compound & symmetry & system & method & remark & result \\
\hline
IrAl & Pm3̄m & substitutional chlorine impurity at the aluminum site & r2SCAN & - & relaxation volume (216-site supercell) 7.0 Å³; distance from the defect atom to the nearest Ir atom 2.73 Å; Bader charge of the Cl defect atom -0.51 e \\
beta-AlNi & - & Cr_{Ni} & PBEsol & not checked against measurements & relaxation volume 3.8 Å³; local moment on the solute 2.0 μB; change in the total moment from the defect 2.7 μB; slope of the formation energy with tensile biaxial strain in the (001) plane -29 meV/%; slope of the formation energy with tensile strain under uniaxial stress along [100] -9 meV/% \\